Calculated properties

Ti substituting for Sc in ScOs2 (P63/mmc) (1 in 12) was studied in DFT-PBEsol, where its density of states within about 0.4 eV of the Fermi level equals 0.910 states/eV per atom. Within DFT (LDA), V2W2MoC3N2 (Cm) is found to have a density of states within about 0.4 eV of the Fermi level of 0.206 states/eV per atom. A W atom occupying a Nb lattice site in tetragonal TaNb2Co3 (P4/mmm, No. 123) (substitution level 1/8) was studied in DFT (r2SCAN), where its density of states within about 0.4 eV of the Fermi level equals 0.501 states/eV per atom, its spin polarisation near the Fermi level equals 38.01 %, its net spin moment of the cell equals 22.54 μB and its largest spin moment on one atom equals 1.726 μB. Within DFT-PBE, a Pt atom occupying a Co lattice site (next to 4 Co, 4 Fe and 4 Ni) in tetragonal Fe2Co3Ni3 (P4mm, No. 99) (16.7% Pt doping) is found to have a density of states within about 0.4 eV of the Fermi level of 0.833 states/eV per atom, a spin polarisation near the Fermi level of -48.11 %, a net spin moment of the cell of 22.73 μB and a largest spin moment on one atom of 2.777 μB. A Bi atom occupying a Ta lattice site in monoclinic HfTa2Nb4N7 (C2/m, No. 12) (substitution level 1/6) was studied in DFT-PBEsol, where its density of states within about 0.4 eV of the Fermi level equals 0.342 states/eV per atom. Within DFT-PBEsol, a P atom occupying a C lattice site in tetragonal Ge3C (P-4m2, No. 115) (substitution level 1/8) is found to have a density of states within about 0.4 eV of the Fermi level of 0.150 states/eV per atom. Within LAK, a Zn atom occupying a Pd lattice site (site 1 of 3) in orthorhombic Pt2Pd4Si3 (Amm2, No. 38) (substitution level 1/16) is found to have a density of states within about 0.4 eV of the Fermi level of 0.159 states/eV per atom. Within DFT (LDA), Cu substituting for Ni (next to 4 Co, 4 Ni and 4 Pt) in Co3Pt2Ni3 (P-4m2) (under +0.8% of biaxial strain in the (001) plane, 16.7% Cu) (remark: doubtful) is found to have a density of states within about 0.4 eV of the Fermi level of 1.306 states/eV per atom and a net spin moment of the cell of 13.3 μB. Within DFT (r2SCAN), a Pb atom occupying an In lattice site in trigonal InGa2P2Sb (P3m1, No. 156) (substitution level 1/4) (remark: doubtful) is found to have a density of states within about 0.4 eV of the Fermi level of 0.167 states/eV per atom. Within DFT-PBEsol, orthorhombic InSnO3Br (Pmmm, No. 47) is found to have a density of states within about 0.4 eV of the Fermi level of 0.107 states/eV per atom. Within DFT (r2SCAN), W substituting for Nb (6-fold site) in Nb3B2 (P4/mbm) (1 in 18) is found to have a density of states within about 0.4 eV of the Fermi level of 0.281 states/eV per atom. cubic Si4Ge3C (P-43m, No. 215) was studied in DFT-PBEsol, where its density of states within about 0.4 eV of the Fermi level equals 0.105 states/eV per atom, its highest zone-centre vibration of the computed cell equals 569.1 cm⁻¹ and its energy of mixing from SiGe and SiC in the F-43m structure equals 257.5 meV/atom.